DFT results

crystal, symmetry, case, functional, remark, result
LiMnSb, P4/nmm, "neutral Sb-on-Mn antisite, 24-atom cell", HLE16, -, calculated E_gap (HOMO-LUMO) 0.000 eV
CoPbO6At, P312, -, PBEsol, without LO-TO splitting, highest-frequency Γ mode without LO–TO splitting 572 cm-1
Ca2Pt2In, C2/c, "Ni_Pt center, 8.33% Ni-doped", r2SCAN, -, "lattice constant a 10.07 Å; unit-cell edge length b 5.688 Å; c-axis lattice parameter 8.112 Å; ⟨d_NN⟩ (dopant site, 10-fold coordination) 2.957 Å; relative variation of the volume per atom -0.576 %"
VMoIr6, P-6m2, -, r2SCAN, -, lattice constant a 5.464 Å; c-axis lattice parameter 4.360 Å
Mg4La2NiAu, Amm2, -, MS1, -, DOS within ~0.2 eV of E_F 0.554 states/eV per atom
ScCoC2, -, "(100) film, about 12 Å thick, with Fe for the outermost Co", PBEsol, -, work function Φ 4.01 eV
zirconium(I) chloride, P-3m1, -, mTASK, -, DOS within ~0.2 eV of E_F 0.506 states/eV per atom; mean Fermi velocity ⟨v_F⟩ 2.599 10⁵ m/s
Cd6HgS5Se2, R3m, "Vac_S^× center (site 2 of 5), 42-atom cell, μ_i = μ_i(pure element)", HSE06, -, formation energy 3.11 eV
MgHg2Se2S, P1, -, r²SCAN+rVV10+SOC, -, mixing energy relative to MgHg2S3 and MgHg2Se3 in the Cm structure -0.448 meV atom⁻¹
BeZnTe2, Cm, -, PET-OMat-S (machine-learned potential), -, B_0 49 GPa
TiGa3O6, R3, -, rMS-RPBEl, -, net magnetic moment μ 0.10 μB per atom
Ga5Al3P5As3, P1, "Vac_Ga^× center (site 2 of 5), 32-atom simulation cell", HSE06, "doubtful: a missing or small moment may come from starting with too little spin, or none", calculated E_gap (HOMO-LUMO) 0.000 eV; cell spin magnetic moment 0.000 μB; largest single-site spin moment (m_max) 0.000 μB